r²SCAN+rVV10 gives one N2 molecule in amorphous SiO2 with one OH group to six Si (modelled as Si36O75H6) (at one cell's bottleneck, centred 2.33 Å from the nearest atom of the undisturbed glass, closest contact N to O 2.66 Å) (remark: not checked against measurements; the glass is a bond-switching model) an E$_{TS}$ − E$_{gas}$ for permeation (TS: highest point of the easiest path through the glass, gas: free-gas reference state) of 0.30 eV, an energy barrier for diffusion along the easiest path through the glass (highest point minus lowest-energy site) of 0.63 eV and a ΔE$_{ZPE}$ for the barrier to permeation of 0.04 eV.
PBEsol + Landauer transport predicts that the 61° asymmetric boundary in hcp ruthenium where an (1 $\bar{1}$ 0 1) plane meets an (8 $\bar{3}$ $\bar{5}$ $\bar{7}$) plane (remark: the same calculation in r2SCAN missed its lab check; a form of nearly equal energy has another resistance) has a specific resistance of 0.761 fΩ m², a mean reflection coefficient for electrons arriving from the (1 $\bar{1}$ 0 1) grain of 54.9 %, a mean reflection coefficient for electrons arriving from the (8 $\bar{3}$ $\bar{5}$ $\bar{7}$) grain of 55.8 % and a G/A (Landauer) of 0.7279 ×10¹⁵ S/m².
r²SCAN+rVV10 gives O-bound H⁺ at the 180° (10$\bar{1}$0) DW in wz-ZnO (the zigzag inversion boundary IDB*, charge +1, one defect per 101 Å² of wall) a shortest H bond length at the most stable site at the domain wall of 0.97 Å, a Bader charge on H at the lowest-energy domain-wall site of 0.55 e, a smallest H bond length, lower-energy domain of 0.97 Å and a q$_{Bader}$(H) in the preferred domain of 0.53 e.
r²SCAN+rVV10 gives magnesium- and molybdenum-codoped wurtzite AlN, with 6.25% and 2.08% of cation sites occupied, respectively (stress-free, one quasi-random Al44Mg3MoN48 cell) an effective coordination number (ECN) of N of 3.9 and a mean bond length around N of 1.896 Å.
r²SCAN+rVV10 gives a free-standing (110) film of 6 cation layers cut from tetragonal (P42/nmc) ZrO2 (indexed on a 3.6 × 3.6 × 5.2 Å cell, with 1 HCl taken up on each face per 26 Å² cell) (remark: not checked against measurements; the film left that phase as it relaxed, and what it became depends on the search) a (d_1,2 − d$_{bulk}$)/d$_{bulk}$ for cation planes numbered from the surface (mean over both sides of the slab) of 4.7 %, a (d_2,3 − d$_{bulk}$)/d$_{bulk}$ for cation planes numbered from the surface (mean over both sides of the slab) of 4.5 % and a (d_3,4 − d$_{bulk}$)/d$_{bulk}$ for cation planes numbered from the surface (mean over both sides of the slab) of 4.6 %.
HSE06-D3(BJ)//r²SCAN+rVV10 predicts that the reaction Ge-H* + PCl3 → Ge-Cl* + PHCl2 on H-terminated Si$_{0.5}$Ge$_{0.5}$(100)-(2×1) (one H per dimer atom) (1.22 nm² cell) (remark: r2SCAN+rVV10 missed its lab check on barriers; a lower path may exist; one random arrangement of the alloy) has an activation energy E$_a$ referenced to the adsorbed state of 1.30 eV and an apparent activation energy relative to the separated reactants of 0.81 eV.
rev-vdW-DF2//r²SCAN+rVV10 gives the reaction HCl(g) → HCl(surface, split or whole) on hydroxylated anatase TiO$_2$(001) with 4.7 singly coordinated OH per nm², after adsorbing 0.8 HCl per nm² (1.28 nm² cell) (remark: not checked against measurements; a rebuilt layer, which a real surface needn't reach) an average reaction energy from zero to this coverage of -0.86 eV.
HSE06 on r²SCAN geometries gives an O atom (bonded to 3 In and 1 Zn; 3.82 Å from the defect) at an O vacancy holding one H (charge +1; as H on metal; the missing O was bonded to 2 In, 1 Ga and 1 Zn; nearest metals Ga at 2.0 Å, In at 2.3 Å, In at 2.5 Å, Zn at 2.5 Å and In at 3.4 Å) in amorphous In-Ga-Zn oxide (In:Ga:Zn = 5:1:3) (remark: such values missed their lab check; a learned potential made the glass) a NQCC C_Q for ¹⁷O of 3.96 MHz.
RPBE//rev-vdW-DF2 gives the elementary step CH$_3$CC* → CH$_2$CC* + H* on the Si-terminated (011) surface of MnP-type RhSi (axes b < a < c) a transition-state energy relative to the adsorbed reactant of 1.93 eV.
B2GP-PLYP-D3(BJ)//ωB97X-D3(BJ) predicts that the process e⁻ + CuCl(NH$_3$) → CuCl⁻ + NH$_3$ (DEA, gas phase) (remark: not checked against measurements) has a thermochemical threshold E$_{th}$(0 K) of 0.53 eV.
PBEsol on rescaled r²SCAN geometries (VASP) predicts that substitutional Se on the Ge site at the (111) intrinsic stacking fault in Ge [Fd$\bar{3}$m] (charge 0, relative to its site in the bulk) (remark: not checked against measurements; the reference site may not be converged) has a site energy at 0.4 Å from the fault center (hexagonal stacking) of -0.275 eV and a site energy at 2.9 Å from the fault center (hexagonal stacking) of -0.045 eV.
ωB97M-V//ωB97X-D3(BJ) predicts that gas-phase negative ion formation via e⁻ + BClI → BCl⁻ + I (remark: not checked against measurements) has a thermochemical threshold E$_{th}$(0 K) of 1.82 eV.
transition-state theory on HSE06-D3(BJ)//r²SCAN+rVV10 predicts that MoO2Cl2 adsorbed on OH/H-terminated Si(100)-(2×1) (one of each per dimer, all OH on the same side of the dimer row) (1.18 nm² cell) (remark: not checked against measurements) has an Arrhenius activation energy E$_a$,des for desorption of the intact molecule, T = 250 °C of 0.94 eV, a log10 of the rate coefficient for molecular desorption in s⁻¹ at 150 °C of 6.8, a log10 of the rate coefficient for molecular desorption in s⁻¹ at 250 °C of 9.0, a log10 of the rate coefficient for molecular desorption in s⁻¹ at 350 °C of 10.4 and a log10 of the rate coefficient for molecular desorption in s⁻¹ at 450 °C of 11.5.
r²SCAN+rVV10 + harmonic transition-state theory on rescaled rev-vdW-DF2 geometries and vibrations predicts that outward diffusion of O at the Pt(111) surface (2.1 O atoms/nm², from its most stable site up to 2.15 Å deep to that on the surface) has a log₁₀ rate constant (s⁻¹) at 200 °C of 4.1, a log₁₀ rate constant (s⁻¹) at 300 °C of 5.7 and a log₁₀ rate constant (s⁻¹) at 400 °C of 6.8.
r2SCAN predicts that Ca$_\text{Al}$ in α-Al$_2$O$_3$ (net spin 3 μB at charge +2 and 2 μB at charge +1) (remark: the spin is unsure; one charge would lose its carrier to a band; such values missed their lab check) has an effective harmonic phonon energy of the q = +2 potential energy curve in the +2/+1 configuration coordinate diagram of 38 meV, a ΔE$_{rel}$ at q = +1, initial geometry q = +2 of 0.58 eV, a Huang-Rhys parameter for charge state +1, from the relaxed geometry of charge state +2 of 6.9, an effective harmonic phonon energy of the q = +1 potential energy curve in the +2/+1 configuration coordinate diagram of 56 meV and a PL FWHM (0 K, electron capture, initial charge +2) of 0.50 eV.
PBE0-D3(BJ)//ωB97X-D3(BJ) gives the gas-phase dissociation Ta(NtBu)(NEtMe) → Ta(NEtMe) + NtBu (remark: not checked against measurements) a bond dissociation energy at 0 K of 5.83 eV.